Computed values

Task: estimate the PBEsol ΔSCF on r2SCAN+rVV10 geometries result for a surface Ni atom (bonded to 4 Si, and to F of the adsorbate; 0.2 Å above the adsorbate-free surface's top heavy atom) beside reacted MoF6 (split into F4Mo (on Ni and Si) and 2 × F (on Si)) on clean NiSi(010) slab (Miller indices referred to the Pnma cell with b shortest) (areal coverage of 0.89 per square nanometer) (remark: its lab check passed, but had no case like this; the thin slab distorts; the surface is metastable, as it has a lower form; its calibration, in a metal, may not carry over; other products may be lower).
Answer: core-level Ni 2p3/2 binding energy (from the Fermi level, calibrated to one measured line) 853.06 eV